Calculated properties

melt-quenched amorphous Nb18.9La5.3Ti3.7Si3.1O68.9 / DFT (r2SCAN) (remark: a learned potential made the glass) / zero-frequency dielectric constant 21.2
melt-quenched amorphous Sn25.7Hf7.7O66.7 / DFT (r2SCAN) (remark: a learned potential made the glass) / zero-frequency dielectric constant 15.4